gaseous sulfur hexafluoride (SF6), S atom (bonded to 6 F), molecule in vacuo by r²SCAN on r²SCAN+rVV10 geometries → ground-state Bader charge of S 4.01 e, Bader charge on S in the core-hole state, including the charge of the hole 3.10 e
RuAl (space group Pm-3m), interstitial S, most stable site, S next to 2 Al and 4 Ru by r2SCAN meta-GGA → net Bader charge of sulfur -1.24 e, Bader atomic volume of sulfur 14.0 Å3
clean Cu(111), S atom (bonded to 3 O and C) of intact adsorbed MeSO3H, surface coverage 1.14 nm⁻² by r²SCAN on r²SCAN+rVV10 geometries → ground-state Bader charge of S 3.15 e, Bader charge on S in the core-hole state, including the charge of the hole 2.27 e, Bader electrons gained by the adsorbate upon core-hole creation (overestimates the charge transfer) 0.42
tungstenite (tungsten(IV) sulfide) (space group No. 194), V(W)–V(S) complex, 2H stacking, cell parameters taken from experiment, defect charge 0 by r2SCAN meta-GGA → Bader partial charge q on one sulfur atom lying 0.1 Å from the defect center -0.62 e, W Bader charge (mean of 2 atoms, 2.2 Å from defect centre) 1.33 e, S Bader charge (mean of 4 atoms, 3.1 Å from defect centre) -0.61 e, S Bader charge (mean of 4 atoms, 3.5 Å from defect centre) -0.69 e, S Bader charge (mean of 4 atoms, 4.0 Å from defect centre) -0.67 e, Bader partial charge q on one tungsten atom lying 4.2 Å from the defect center 1.48 e
molybdenite (moly disulfide) (space group No. 194), Ti(Mo), 2H stacking, cell parameters taken from experiment, defect charge -2 by r2SCAN meta-GGA → S Bader charge (mean of 6 atoms, 2.4 Å from defect centre) -0.74 e, Mo Bader charge (mean of 6 atoms, 3.2 Å from defect centre) 1.22 e, S Bader charge (mean of 3 atoms, 4.0 Å from defect centre) -0.65 e
α-quartz silicon(IV) oxide, S(O)–P(Si) complex, charge -1, atom: S with 1 Si at 2.01 Å, part of the defect by r2SCAN meta-GGA → ground-state Bader charge of S -1.30 e
Mo (molybdenum) (space group No. 229), (110) cleavage through a layer of substitutional S on Mo sites, 3.56 S atoms/nm² (1 per 4 primitive in-plane cells), charge-neutral supercell, cleavage plane between atomic layers 2.23 Å apart, S in the crystal prior to cleavage by r2SCAN meta-GGA → net Bader charge of sulfur -1.00 e, shortest S-Mo interatomic distance 2.369 Å, sheet-normal dilatation -0.09 Å
HfO2 (amorphous, 6.7 surface OH per nm²), S atom (bonded to H and C, and to Hf of the surface) of intact adsorbed MeSH, surface coverage 0.84 nm⁻² by r²SCAN on r²SCAN+rVV10 geometries (remark: one small patch, and a learned potential made the glass) → ground-state Bader charge of S -0.08 e, Bader charge on S in the core-hole state, including the charge of the hole -0.08 e, Bader electrons gained by the adsorbate upon core-hole creation (overestimates the charge transfer) 0.19
wurtzite gallium mononitride, V(Ga)–S(N) complex, charge -2, atom: S with 3 Ga at 2.24 to 2.25 Å, part of the defect by r2SCAN meta-GGA → ground-state Bader charge of S -0.89 e
bare, unpassivated NiSi(010) (space group No. 62, Pnma setting, b shortest), S atom (bonded to 2 H, and to 2 Ni of the surface) of intact adsorbed H2S, surface coverage 0.89 nm⁻² by r²SCAN on r²SCAN+rVV10 geometries (remark: the thin slab distorts; the surface is metastable, as it has a lower form; at best metastable, as a reacted form is lower; a bond of the surface opens) → ground-state Bader charge of S -0.01 e, Bader charge on S in the core-hole state, including the charge of the hole -0.22 e, Bader electrons gained by the adsorbate upon core-hole creation (overestimates the charge transfer) 0.76
bare NiAl(110), S atom (bonded to C, and to Al and Ni of the surface) of intact adsorbed COS, coverage 1.08 per nm² by r²SCAN on r²SCAN+rVV10 geometries (remark: at best metastable, as a reacted form is lower) → ground-state Bader charge of S -0.51 e, Bader charge on S in the core-hole state, including the charge of the hole -0.42 e, Bader electrons gained by the adsorbate upon core-hole creation (overestimates the charge transfer) 0.74
Ir (iridium) (space group No. 225), S(i), most stable position, S coordination: 6 Ir by r2SCAN meta-GGA → net Bader charge of sulfur -0.19 e, Bader atomic volume of sulfur 9.4 Å3
bare W(110), S atom (bonded to 4 W of the surface) of reacted H2S (split into S (on W) and 2 × H (on W)), coverage 0.88 per nm² by r²SCAN on r²SCAN+rVV10 geometries (remark: other products may be lower) → ground-state Bader charge of S -0.88 e, Bader charge on S in the core-hole state, including the charge of the hole -0.66 e, Bader electrons gained by the adsorbate upon core-hole creation (overestimates the charge transfer) 0.78
beta-trisilicon tetranitride (space group No. 176), S(N), charge -3, on the N site with 3 Si at 1.73 to 1.74 Å, atom: S with 2 Si at 2.20 to 2.27 Å and 4 N at 2.64 to 2.81 Å, part of the defect by r2SCAN meta-GGA → ground-state Bader charge of S -1.39 e
bare a-Al2O3, S atom (in SH; bonded to H, and to Al of the surface) of reacted H2S (split into SH (on Al) and H (on O)), surface coverage 0.90 nm⁻² by r²SCAN on r²SCAN+rVV10 geometries (remark: one small patch, and a learned potential made the glass; other products may be lower) → ground-state Bader charge of S -0.74 e, Bader charge on S in the core-hole state, including the charge of the hole -0.36 e, Bader electrons gained by the adsorbate upon core-hole creation (overestimates the charge transfer) 0.16
bare Rh(111), S atom (bonded to 3 Rh of the surface) of adsorbed atomic S, coverage 1.01 per nm² by r²SCAN on r²SCAN+rVV10 geometries → ground-state Bader charge of S -0.25 e, Bader charge on S in the core-hole state, including the charge of the hole -0.33 e, Bader electrons gained by the adsorbate upon core-hole creation (overestimates the charge transfer) 1.08